Calculated properties

- MgRhSb [F-43m], (110) surface plane, t_film = 6.6 Å: HISS (remark: doubtful: it includes the strain energy of another functional's geometry) surface formation energy 1.02 J/m2
- FeGeTa [P63mc], (11-20) surface plane, t_film = 4.1 Å: PBEsol surface formation energy 2.12 J/m2
- 2H-TaSe2 [P63/mmc], Sb substituting for Se, 1 in 16: OFR2 (remark: doubtful: the cells may differ in a second way, such as a distortion that only some of them made, so their differences needn't come from the stated change) density of electronic states g(E) within roughly 0.4 eV on either side of the Fermi level 0.660 states/eV per atom
- La2O5Se2Ta2 [I4/mmm], (101) surface plane, t_film = 12.0 Å: PBEsol surface formation energy 0.90 J/m2
- Pd7InGe2 [I4/mmm], (100) surface, 4.0 Å film: rev-vdW-DF2 work function φ 4.79 eV
- β-AgGaO2, (010) surface plane, t_film = 10.6 Å: HSE06 conduction band minimum below the vacuum level 4.90 eV
- Pd5Ag [P4/mmm], neutral Pd vacancy (site 3 of 3), 54-atom cell, Pd-rich: r2SCAN formation energy E_f 1.31 eV
- Co3Fe2Ni4 [C2/m], (001) surface plane, t_film = 10.5 Å: HISS calculated band-gap energy 0.00 eV
- HfS8Ti3 [R-3m]: PBEsol E_f -1.40 eV/atom
- K2O5Ti2 [C2/m], (010) surface plane, t_film = 7.5 Å: HSE06 conduction band minimum below the vacuum level 1.10 eV
- Al3Mo4 [I4/mmm], manganese on the molybdenum site (next to 6 Al and 8 Mo), 1 of 20 replaced: r2SCAN density of electronic states g(E) within roughly 0.4 eV on either side of the Fermi level 0.509 states/eV per atom
- Cd3Hg2ZnTe6 [P1], P substituting for Te (site 6 of 6), 1 in 18: WC (remark: doubtful: it includes the strain energy of another functional's geometry) substitutional energy 1.15 eV
- BaCu2Ni [R3m]: PBEsol elastic stiffness constant C13 21.56 GPa, elastic stiffness constant C33 104.6 GPa, elastic stiffness constant C44 8.58 GPa, ν (Hill average) 0.330
- LaIr3Pt2 [P6/mmm], Ba substituting for La, 1 in 6: HSE06 (remark: doubtful) substitutional energy 2.58 eV
- LiNbO3-type O3SnZn, bismuth on the zinc site, 1 of 8 replaced: r2SCAN substitutional energy 3.28 eV
- CrOCl [Pmmn]: r2SCAN net magnetic moment μ 1.00 Bohr magnetons per atom